Computed values

| Compound | Method | Remark | Bond dissociation energy (BDE) at 0 K [eV] |
|---|---|---|---|
| splitting of a free MnH(CO)2 molecule into neutral Mn(CO)2 and H fragments | ωB97M-V//ωB97X-D3(BJ) | not checked against measurements; a ground state's spin is unsure | 2.74 |
| gas-phase dissociation P(vinyl)3 → P(vinyl)2 + C2H3 | ωB97M-V//ωB97X-D3(BJ) | not checked against measurements | 3.14 |
| the gas-phase dissociation Mo(C6H6)(CO) → Mo(C6H6) + CO | PBE0-D3(BJ)//ωB97X-D3(BJ) | not checked against measurements | 2.18 |
| gas-phase dissociation SiH2(SMe2) → SiH2 + Me2S | B2GP-PLYP-D3(BJ)//ωB97X-D3(BJ) | not checked against measurements | 1.15 |
| vapor-phase NbO(OH) splitting into neutral NbO and OH fragments | PBE0-D3(BJ)//ωB97X-D3(BJ) | not checked against measurements | 4.50 |
| gas-phase dissociation CuCp → Cu + Cp | r²SCAN-D4//ωB97X-D3(BJ) | not checked against measurements | 2.21 |
| splitting of a free MnH(CO) molecule into neutral Mn(CO) and H fragments | B2GP-PLYP-D3(BJ)//ωB97X-D3(BJ) | not checked against measurements; spin-contaminated; a ligand is only loosely held, with no true bond | 1.88 |
| the gas-phase dissociation InH3(CO) → InH3 + CO | CCSD(T)//ωB97X-D3(BJ) | not checked against measurements | 0.23 |